Computed values

- Sr6AgCu [P-31c], cadmium at the silver position, 1 in 4: r²SCAN+SOC (remark: doubtful: it includes the strain energy of another functional's geometry) substitutional energy 0.16 eV
- TaMo6 [I4/mmm], (100)-oriented surface, 7.9 Å film: HSE06 hybrid DFT (remark: doubtful: it includes the strain energy of another functional's geometry) surface energy σ 3.83 J/m2
- AgIn12Bi6 [R-3], (10-11) surface, 16.2 Å film: DFT (PBEsol) WF 3.95 eV
- BaRh2In [R-3m], (10-10) surface, 8.0 Å film: r²SCAN+SOC WF 3.32 eV
- Ba3Sr3TiO8 [C2/m]: r2SCAN meta-GGA (remark: doubtful: two programs disagree under PBEsol) CBM effective mass 0.63 m₀
- TiAl5 [Cmmm], (010)-oriented surface, 12.5 Å film: r2SCAN meta-GGA WF 4.32 eV
- Sc6TeO12 [R-3], (11-20)-oriented surface, 9.2 Å film: TM ionization potential (IP) 5.24 eV
- Ta2WV3C6 [P-1], Cr substituting for V (site 2 of 2), 1 in 6: v2-sregTM density of states within about 0.4 eV of the Fermi energy 0.439 states/eV per atom, spin polarisation in the vicinity of the Fermi level 0.29 %, total spin moment per cell 1.39 Bohr magnetons, maximum atom-resolved spin moment 1.888 Bohr magnetons
- Cs2NaInH6 [Fm-3m], neutral Cu interstitial, 40-atom cell: DFT (PBEsol) largest displacement of a host atom 0.846 Å
- MnCu4S5 [I-4], (100)-oriented surface, 16.2 Å film: DFT (PBEsol) surface energy σ 0.54 J/m2
- NbRhAu [I4mm], (110) surface, 11.9 Å film: DFT (PBEsol) density of states within about 0.2 eV of the Fermi energy 0.655 states/eV per atom
- Hf2Fe7 [C2/m], neutral hafnium vacancy defect, 36-atom cell, Hf-rich: DFT (PBEsol) ΔEf 4.46 eV